Computed values

When a surface Ti atom (bonded to 5 O, and to F of the adsorbate; 0.9 Å below the adsorbate-free surface's top heavy atom; one of 2 alike) beside reacted hexafluorobutadiene (rearranged) on pristine anatase TiO₂(101) (surface coverage 0.86 nm⁻²) is calculated with HSE06 ΔSCF on r2SCAN+rVV10 geometries (remark: its lab check passed, but had no case like this; other products may be lower; less sure for a transition metal in a compound), the Ti 2p3/2 BE shift from the substrate signal is -0.18 eV.
When the point defect N_O in hexagonal La₂O₃ in P3̄m1, No. 164 (net magnetization 2 μB (q = +3), 1 μB (q = +2)) is calculated with HISS (remark: one charge is never the lowest (negative U); the host also self-traps holes; such values missed their lab check), the E_em for hole capture at q = +2 (vertical, if radiative) is 0.63 eV and the vertical photoionization energy for hole emission from charge state +3 is 3.46 eV.
We ran HSE06 ΔSCF on r2SCAN+rVV10 geometries on an O atom (in C6H15O3Ti; bonded to H and Ti; accepting an H bond from O, donating an H bond to O) of the adsorbed product of the step O-Ti(OiPr)3* + H2O → O-Ti(OH)(OiPr)2* + iPrOH (earlier: Ti(OiPr)4 binds at O-H and loses OiPr as iPrOH) on amorphous Ta₂O₅ with a surface OH density of 4.7 nm⁻² (surface coverage 0.79 nm⁻²) (remark: its lab check passed, but had no case like this; one small patch, and a learned potential made the glass; the surface is metastable, as it has a lower form; the product may have lower forms) and found that its BE(O 1s) relative to E_vac of the surface prior to adsorption (single-line experimental calibration) is 535.39 eV and its O 1s BE shift from the substrate signal is 0.08 eV.
We ran r2SCAN on the (Si_C–Oᵢ) defect complex in 4H-SiC (minimum-energy configuration at every charge state) (remark: not checked against measurements) and found that its lowest eigenvalue of the elastic dipole tensor in charge state 0 (positive for lattice expansion) is 26.9 eV, its median of the three elastic dipole tensor eigenvalues for the defect with charge 0 (positive when the crystal tends to expand) is 27.8 eV and its largest principal value of the elastic dipole tensor in charge state 0 (positive for lattice expansion) is 43.8 eV.
We ran LDA on r2SCAN+rVV10 geometries on a slab of Pca2_1 Hf₀.₅Zr₀.₅O₂(111) in contact on both sides with the (111) surface of short-circuited rhodium electrodes (6 cation planes thick, ordered alloy, fcc Rh strained to fit the film, abrupt single-domain model, polarization counted from cubic fluorite, polarized from bottom to top, with one O vacancy just under cation plane 6 from the bottom (by its place in the cubic fluorite), on a site that is fourfold in the bulk, one per 45 Å², neutral cell) (remark: not checked against measurements; includes a slide or shear of the stack) and found that its uncorrected E_form per vacancy with μ set by O₂ at 0 K is 5.55 eV.
We ran rev-vdW-DF2 on the band of the symmetric N-H stretch of NH2 bonded to two Hf (2 modes per cell) at the reacting site before the step N-H* + MoO2Cl2 → N-MoO2Cl* + HCl on aminated monoclinic HfO₂(001) covered with bridging NH₂ (3.8 per nm²) and bridging OH (3.8 per nm²) (1.1 nm² per periodic cell) (remark: not checked against measurements) and found that its absolute IR intensity A per cell (E-field perpendicular to the surface) is 2.7 km/mol.
When an O atom (bonded to 2 In and 1 Zn; 3.25 Å from the defect) at an O vacancy holding one H (charge +1; as H on metal; the missing O was bonded to 1 In and 2 Zn; nearest metals Zn at 1.9 Å, In at 1.9 Å, Zn at 2.4 Å, In at 3.4 Å and In at 3.5 Å) in amorphous In-Zn oxide (In:Zn = 2:1) is calculated with LAK on r2SCAN geometries (remark: such values missed their lab check; a learned potential made the glass), the ¹⁷O quadrupole coupling C_Q (eQV_zz/h) is 4.13 MHz.
We ran PW6B95-D3(BJ)//ωB97X-D3(BJ) on the gas-phase protolysis In(CH3)3 + CH3CH2OH → In(CH3CH2O)(CH3)2 + CH4 (remark: the same calculation in ωB97M-V missed its lab check on activation energies) and found that its enthalpy of activation at 298 K (singlet pathway, from separated reactants) is 32.0 kJ/mol.
When a (2 1 1) slab of cubic SrO (strontium oxide) in Fm3̄m, No. 225 (15.8 Å thick slab, stepped cut, 7.30 × 8.94 Å surface cell, topmost Sr atom) is calculated with r2SCAN (remark: may depend on the slab's thickness), the net Bader charge is 1.47 e and the minimum Sr-O distance is 2.256 Å.
We ran TASK on r2SCAN+rVV10 geometries on 2H-WSe₂ (space group P63/mmc) with P replacing 2.08% of the Se atoms (6.7×10²⁰ cm⁻³) (bulk layered material, ordered neutral dopants, lattice constants fixed at pristine r2SCAN+rVV10 values, SOC neglected) (remark: not checked against measurements) and found that its energy shift upon doping of the lowest component of the split valence band maximum is -0.589 eV, its spectral weight (SW) of the lowest of the levels split from the top of the valence band is 11 %, its change in energy with doping of the next-to-lowest level arising from valence band edge splitting is 0.132 eV and its spectral weight of the second-lowest sublevel of the split valence band edge is 89 %.
When antipolar ZrO₂ (orthorhombic, Pbca, No. 61) with cation-site occupancies of 6.25% Al and 3.12% Si and a compensating O-site vacancy fraction of 1.56% (fully relaxed Zr₂₉Al₂SiO₆₃ supercell, one special quasi-random structure) is calculated with LDA (remark: not checked against measurements; the polar phase is strongly distorted), the ΔE relative to the polar Pca2_1 phase is 18.9 meV per formula unit.
When the reaction Si-C + H2 → Si-H + H-C of one molecule with one Si-C bond in amorphous SiCN:H with a hydrogen content of 21 at.% (simulation cell Si₄₆N₃₂C₂₆H₂₈) (attack at Si bearing 2 N and 2 C, on one 1.9 Å bond picked for its low-lying product, the leaving C shared by 3 Si at 110° and 117° to the bond) is calculated with rev-vdW-DF2 on r2SCAN+rVV10 geometries (remark: barely checked against measurements; the glass is a bond-switching model; other bonds change too; this glass's gap and easiest reactions may be those of defects; probably about 0.2 eV too low, to judge by coupled cluster on molecules), the transition state energy E_TS (referenced to the free gas and pristine glass) is 2.42 eV and the E_TS − E(lowest state of the molecule beside the bond) is 1.63 eV.
When the reaction SiH3Cl* → SiH2Cl* + H* on Si-terminated NiSi2(111) precovered with 15.6 Si per nm² (1.15 nm² cell) is calculated with harmonic transition-state theory on optB88-vdW//rev-vdW-DF2 (remark: the same calculation in rev-vdW-DF2 missed its lab check on clean surfaces' barriers), the log10 k_fwd (s⁻¹) at 200 °C is 3.6, the log10 k_fwd (s⁻¹) at 300 °C is 5.0, the log10 k_fwd (s⁻¹) at 400 °C is 5.9 and the log10 of the probability of reaction per surface impingement from the gas at 300 °C is -7.2.
When Mg diffusion within the Σ5 symmetric tilt grain boundary with (310) boundary plane and [001] tilt axis in fcc Cu is calculated with PBEsol (remark: the same calculation in r2SCAN missed its lab check; may depend on the cell's width), the E_m^[001] (Mg interstitial/interstitialcy) is 1.44 eV.
We ran HSE06 on the (S_N–Zr_Al) defect complex in 2H-AlN (charge +1, spin 1/2, about Cs symmetry, nucleus: Al with 4 N at 1.86 to 1.90 Å, 3.23 Å from the atom with the most spin, mean of 2 alike) (remark: the isotropic part lacks core polarization) and found that its isotropic hyperfine parameter a for ²⁷Al is 6.46 MHz and its ²⁷Al anisotropic hyperfine constant b (A∥ = a + 2b) is 0.86 MHz.
We ran HISS on interstitial H near the interface of pseudomorphic Si on Si0.75Ge0.25(001) (6.8 Å into the Si from interface 1, bonded to 2 Si at charge +1, bonded to 1 Si at charge -1) (remark: one site in one model; a metastable level in HSE06; its depth differs with its charge; the same calculation in HSE06 missed its lab check) and found that its thermodynamic charge transition level ε(+1/0) referenced to the Si₀.₇₅Ge₀.₂₅ valence band maximum is 0.94 eV.
We ran r2SCAN on an N vacancy near the interface of SiO₂ on the polar faces of GaN (N-face GaN(0001̄)/SiO₂, interface no. 2, 5.9 Å on the GaN side) (remark: one site in one model; one charge is only metastable; an unsure charge correction; the same calculation in HSE06 missed its lab check) and found that its thermodynamic charge transition level ε(+3/+2) referenced to the GaN valence band maximum is -0.01 eV and its thermodynamic charge transition level ε(+3/+1) referenced to the GaN valence band maximum is -0.06 eV.
When O interstitial near the interface of SiO₂ on the (0001) and (000-1) faces of 4H-SiC, model 3 (4H-SiC (0001) Si-face/SiO₂, interface 1, 4.6 Å into the 4H-SiC, charge 0 bonded to 1 C and 1 Si, charge -2 bonded to 3 Si) is calculated with HSE06 (remark: one site in one model), the spin-only total magnetic moment of the supercell, charge state -1 is 1 Bohr magnetons, the length of the shortest bond formed by the O atom, with C, charge state -1 is 1.394 Å, the atomic charge of O in the intrinsic atomic orbital basis, charge state -1 is -0.69 e and the largest local magnetic moment by Hirshfeld analysis, on Si, charge state -1 is 0.17 Bohr magnetons.
When an O atom (bonded to 1 In, 1 Ga and 2 Zn at 1.82 to 2.14 Å) in amorphous oxide with a metal composition of In:Ga:Zn = 2:1:3 (defect-free quenched configuration #5) is calculated with r2SCAN (remark: such values missed their lab check; a learned potential made the glass), the ¹⁷O quadrupole coupling C_Q (eQV_zz/h) is -1.85 MHz and the quadrupole asymmetry parameter η is 0.89.
We ran HSE06 ΔSCF on r2SCAN+rVV10 geometries on an F atom (bonded to Ge of the surface; F-surface Ge 1.80 Å) of reacted XeF2 (split into Xe (with no bond to the surface) and 2 × F (on Ge)) on H–Ge(100)(2×1) with one Ge–H bond per dimer atom (surface coverage 0.78 nm⁻²) (remark: not checked against measurements; other products may be lower) and found that its ΔBE(F 1s) vs. F bonded to Xe in XeF₂(g) is -2.74 eV.
We ran HSE06-D3(BJ)//r2SCAN+rVV10 on the ligand transfer F* + SiHCl(CH3)2 → H* + SiFCl(CH3)2, which hands H to a top Zr atom (originally bonded to 6 F) on (100)-oriented β-ZrF₄ surface (1.54 nm² slab cell) (remark: not checked against measurements) and found that its adsorption energy before reaction (negative if bound) is -0.71 eV, its net reaction energy including product desorption, relative to the separated reactants is 0.98 eV, its ΔE_rxn (separated reactants → adsorbed products, before desorption) is -0.15 eV and its energy of the desorbed gaseous product relative to its adsorbed state is 1.13 eV.
We ran r2SCAN on Cr diffusion via vacancies in hexagonal WC (tungsten carbide) in P6̄m2, No. 187 (substituting for W, as a complex with a vacant W site) and found that its Q_B(Cr, TS) from Bader charge analysis is 1.21 e, its m_Cr at the TS is 1.24 Bohr magnetons, its defect relaxation volume in the saddle-point configuration is -2.6 Å^3 and its closest Cr-C contact in the saddle-point configuration is 2.15 Å.
When a Ga atom (bonded to 5 O at 1.81 to 2.08 Å) in a-Ga-Zn-O (cation ratio Ga:Zn = 1:2) (defect-free quenched configuration #5) is calculated with HSE06 on r2SCAN geometries (remark: such values missed their lab check; a learned potential made the glass), the C_Q(⁷¹Ga) is -24.7 MHz.
When K migration by the vacancy mechanism in Ni2Al3 in P-3m1 (on Al's site, paired with a vacancy of Al, rich limits set by the pure elements or spontaneous vacancies, ignoring other compounds) is calculated with PBEsol on r2SCAN geometries (remark: the same calculation in r2SCAN missed its lab check; an upper bound; diffusion in real samples may be far faster), the Q with thermal equilibrium vacancies (Ni-rich limit) is 2.07 eV and the Q with thermal equilibrium vacancies (Al-rich limit) is 3.11 eV.